Formula; System; Method; Remark; Result
amorphous phase of In-Ga-Zn-O with 3:1:1 cation stoichiometry; "O atom (bonded to 1 In, 1 Ga and 1 Zn; 3.79 Å from the defect) at an O vacancy with one H 2.8 Å away (charge -1; as H on metal; the missing O was bonded to 3 In; the metals nearest to the vacant site are In at 1.6 Å, In at 1.8 Å, In at 2.3 Å, In at 3.2 Å and Ga at 3.6 Å)"; DFT (r2SCAN); "such values missed their lab check; a learned potential made the glass; it may ionize in a larger cell; metals trap two of the electrons, and in HSE06 such forms are almost never as stable as charge +1"; "¹⁷O QCC (C_Q) 4.21 MHz; η_Q 0.66"
amorphous phase of In-Ga-Zn-O with 3:2:1 cation stoichiometry; O atom (bonded to 1 In and 2 Ga at 1.86 to 2.26 Å), melt-quench model no. 7, without defects; r2SCAN with semicore states; "such values missed their lab check; a learned potential made the glass"; ¹⁷O QCC (C_Q) 4.38 MHz
In-Ga-O in the amorphous phase (In:Ga at. ratio 2:1); "O atom (bonded to 3 In; 2.82 Å from the defect) at an O vacancy holding one H (charge -1; as H on metal; the missing O was bonded to 2 In and 1 Ga; nearest metals In at 1.9 Å, In at 2.0 Å, Ga at 2.8 Å, In at 3.4 Å and In at 3.4 Å)"; LAK on r2SCAN geometries; "such values missed their lab check; a learned potential made the glass; it may ionize in a larger cell; metals trap two of the electrons, and in HSE06 such forms are almost never as stable as charge +1; includes a lasting rearrangement of the glass"; ¹⁷O QCC (C_Q) 2.61 MHz
amorphous In-Ga-Zn oxide (In:Ga:Zn = 2:3:1); "O atom (bonded to 1 In, 1 Ga and 1 Zn; to 2 In, 1 Ga and 1 Zn without the defect; 3.75 Å from the defect) at an O vacancy holding one H (charge +1; as H on metal; the missing O was bonded to 2 Ga and 1 Zn; nearest metals Ga at 1.7 Å, Ga at 1.7 Å, Zn at 2.6 Å, Ga at 3.5 Å and Zn at 3.5 Å)"; HSE06 on r2SCAN geometries; "such values missed their lab check; a learned potential made the glass; includes a lasting rearrangement of the glass"; ¹⁷O QCC (C_Q) 4.54 MHz
amorphous phase of In-Ga-Zn-O with 5:1:6 cation stoichiometry; "O atom (bonded to 3 In and 1 Zn; 3.57 Å from the defect) at an O vacancy holding one H (charge +1; as H on metal; the missing O was bonded to 3 In and 1 Ga; nearest metals Ga at 1.7 Å, In at 2.4 Å, In at 2.4 Å, In at 2.8 Å and Zn at 3.5 Å)"; HSE06 on r2SCAN geometries; "such values missed their lab check; a learned potential made the glass; the sign means little, as η is near 1"; ¹⁷O QCC (C_Q) 2.48 MHz
amorphous Ga-Zn oxide (Ga:Zn = 1:1); "O atom (bonded to 2 Ga and 1 Zn; 3.68 Å from the defect) at interstitial H (charge -1; as a hydroxyl; nearest metals Zn at 2.4 Å, Ga at 2.4 Å, Zn at 2.4 Å, Zn at 2.6 Å and Ga at 3.2 Å)"; HSE06 on r2SCAN geometries; "such values missed their lab check; a learned potential made the glass; metals trap two of the electrons; includes a lasting rearrangement of the glass"; ¹⁷O QCC (C_Q) 4.95 MHz
Ga-Zn-O in the amorphous phase (Ga:Zn at. ratio 2:1); "O atom (bonded to 2 Ga and 1 Zn; 2.88 Å from the defect) at an O vacancy holding two H (charge 0; as two H on metals; the missing O was bonded to 2 Ga and 1 Zn; nearest metals Ga at 1.7 Å, Ga at 1.9 Å, Zn at 2.0 Å, Zn at 3.0 Å and Ga at 3.1 Å)"; LAK on r2SCAN geometries; "such values missed their lab check; a learned potential made the glass"; ¹⁷O QCC (C_Q) 5.73 MHz
Ga-Zn-O in the amorphous phase (Ga:Zn at. ratio 5:1); "O atom (bonded to 3 Ga; 3.75 Å from the defect) at an O vacancy holding one H (charge -1; as H on metal; the missing O was bonded to 2 Ga and 1 Zn; nearest metals Ga at 1.4 Å, Ga at 1.8 Å, Zn at 2.8 Å, Ga at 3.2 Å and Ga at 3.3 Å)"; HSE06 on r2SCAN geometries; "such values missed their lab check; a learned potential made the glass; metals trap two of the electrons"; ¹⁷O QCC (C_Q) 6.79 MHz
amorphous phase of In-Ga-Zn-O with 1:1:2 cation stoichiometry; "O atom (bonded to 4 Zn; 3.39 Å from the defect) at interstitial H (charge +1; as a hydroxyl; nearest metals Zn at 2.3 Å, Zn at 2.4 Å, Ga at 2.8 Å, Zn at 3.1 Å and Ga at 3.2 Å)"; DFT (r2SCAN); "such values missed their lab check; a learned potential made the glass"; "¹⁷O QCC (C_Q) -2.91 MHz; η_Q 0.88"
In-Ga-O in the amorphous phase (In:Ga at. ratio 1:5); "O atom (bonded to 3 Ga; 1.77 Å from the defect) at interstitial H (charge -1; as a hydroxyl; nearest metals Ga at 2.4 Å, Ga at 2.5 Å, In at 2.6 Å, Ga at 3.0 Å and Ga at 3.1 Å)"; DFT (r2SCAN); "such values missed their lab check; a learned potential made the glass; metals trap two of the electrons, and in HSE06 such forms are almost never as stable as charge +1"; "¹⁷O QCC (C_Q) 4.30 MHz; η_Q 0.60"
amorphous Ga-Zn oxide (Ga:Zn = 1:2); "O atom (neighbours Zn at 1.93 Å (which has 4 O), Zn at 1.94 Å (4 O), Zn at 1.96 Å (4 O), Zn at 2.05 Å (5 O); 2.56 Å from the defect) at an O vacancy (charge 0; the missing O was bonded to 1 Ga and 3 Zn; nearest metals Ga at 1.4 Å, Zn at 1.6 Å, Zn at 2.2 Å, Zn at 2.3 Å and Zn at 3.2 Å)"; LAK on r2SCAN geometries; "such values missed their lab check; a learned potential made the glass"; "¹⁷O QCC (C_Q) -1.43 MHz; η_Q 0.61"
amorphous In-Ga oxide (In:Ga = 3:1); O atom (bonded to 3 In and 1 Ga at 1.93 to 2.29 Å), defect-free, quenched sample 5; LAK on r2SCAN geometries; "such values missed their lab check; a learned potential made the glass"; ¹⁷O QCC (C_Q) 1.66 MHz
amorphous In-Ga oxide (In:Ga = 1:2); "O atom (bonded to 3 Ga; 2.55 Å from the defect) at an O vacancy holding one H (charge +1; as H on metal; the missing O was bonded to 1 In and 2 Ga; nearest metals Ga at 1.9 Å, In at 2.2 Å, Ga at 2.3 Å, Ga at 3.1 Å and Ga at 3.7 Å)"; DFT (r2SCAN); "such values missed their lab check; a learned potential made the glass"; "¹⁷O QCC (C_Q) 5.11 MHz; η_Q 0.19"
amorphous InGaZnO4; "O atom (bonded to 2 In and 1 Zn; 3.66 Å from the defect) at an O vacancy with one H 2.3 Å away (charge -1; as H on metal; the missing O was bonded to 3 In and 1 Ga; the metals nearest to the vacant site are In at 1.9 Å, In at 1.9 Å, Ga at 2.1 Å, In at 2.6 Å and Ga at 3.6 Å)"; LAK on r2SCAN geometries; "such values missed their lab check; a learned potential made the glass; it may ionize in a larger cell; metals trap two of the electrons, and in HSE06 such forms are almost never as stable as charge +1"; ¹⁷O QCC (C_Q) 3.46 MHz
In-Zn-O in the amorphous phase (In:Zn at. ratio 2:1); O atom (bonded to 3 In at 2.11 to 2.13 Å), melt-quench model no. 8, without defects; LAK on r2SCAN geometries; "such values missed their lab check; a learned potential made the glass"; ¹⁷O QCC (C_Q) 2.78 MHz
amorphous phase of In-Ga-Zn-O with 4:1:1 cation stoichiometry; O atom (bonded to 4 In at 2.12 to 2.28 Å), melt-quench model no. 7, without defects; r2SCAN with semicore states; "such values missed their lab check; a learned potential made the glass"; ¹⁷O QCC (C_Q) 1.94 MHz
amorphous In2O3; O atom (bonded to 4 In at 2.16 to 2.24 Å), defect-free, quenched sample 5; r2SCAN with semicore states; "such values missed their lab check; a learned potential made the glass"; ¹⁷O QCC (C_Q) 2.03 MHz
amorphous phase of In-Ga-Zn-O with 2:1:1 cation stoichiometry; O atom (bonded to 4 In at 2.14 to 2.21 Å), melt-quench model no. 8, without defects; LAK on r2SCAN geometries; "such values missed their lab check; a learned potential made the glass"; ¹⁷O QCC (C_Q) 1.26 MHz
In-Zn-O in the amorphous phase (In:Zn at. ratio 1:5); "O atom (bonded to 1 In and 3 Zn; 2.57 Å from the defect) at an O vacancy (charge +2; the missing O was bonded to 4 Zn; nearest metals Zn at 1.7 Å, Zn at 2.4 Å, Zn at 2.7 Å, Zn at 2.9 Å and In at 3.1 Å)"; HSE06 on r2SCAN geometries; "such values missed their lab check; a learned potential made the glass; includes a lasting rearrangement of the glass; the sign means little, as η is near 1"; ¹⁷O QCC (C_Q) -2.16 MHz
amorphous phase of In-Ga-Zn-O with 2:1:3 cation stoichiometry; O atom (bonded to 1 In, 1 Ga and 2 Zn at 1.84 to 2.22 Å), melt-quench model no. 6, without defects; LAK on r2SCAN geometries; "such values missed their lab check; a learned potential made the glass"; ¹⁷O QCC (C_Q) -2.31 MHz
amorphous phase of In-Ga-Zn-O with 1:4:1 cation stoichiometry; O atom (bonded to 3 Ga at 1.86 to 1.96 Å), melt-quench model no. 3, without defects; LAK on r2SCAN geometries; "such values missed their lab check; a learned potential made the glass"; ¹⁷O QCC (C_Q) 4.26 MHz
amorphous phase of In-Ga-Zn-O with 1:3:6 cation stoichiometry; "O atom (bonded to 1 Ga and 2 Zn; to 1 Ga and 3 Zn without the defect; 2.89 Å from the defect) at an O vacancy (charge +2; the missing O was bonded to 1 Ga and 3 Zn; nearest metals Zn at 2.2 Å, Ga at 2.3 Å, Zn at 2.5 Å, Zn at 2.6 Å and Ga at 3.1 Å)"; DFT (r2SCAN); "such values missed their lab check; a learned potential made the glass; includes a lasting rearrangement of the glass"; "¹⁷O QCC (C_Q) 3.90 MHz; η_Q 0.42"
amorphous phase of In-Ga-Zn-O with 5:1:3 cation stoichiometry; "O atom (bonded to 2 In and 1 Ga; 3.23 Å from the defect) at an O vacancy (charge +2; the missing O was bonded to 2 In and 2 Zn; nearest metals Zn at 1.8 Å, Zn at 2.0 Å, In at 2.4 Å, In at 2.4 Å and Ga at 3.1 Å)"; LAK on r2SCAN geometries; "such values missed their lab check; a learned potential made the glass; includes a lasting rearrangement of the glass"; ¹⁷O QCC (C_Q) 4.22 MHz
Ga2O3 in the amorphous state; "O atom (bonded to 3 Ga; 2.86 Å from the defect) (the higher in coupling of 2 such) at interstitial H (charge +1; as a hydroxyl; nearest metals Ga at 2.5 Å, Ga at 2.5 Å, Ga at 2.8 Å, Ga at 2.9 Å and Ga at 3.2 Å)"; DFT (r2SCAN); "such values missed their lab check; a learned potential made the glass; includes a lasting rearrangement of the glass"; "¹⁷O QCC (C_Q) 6.45 MHz; η_Q 0.28"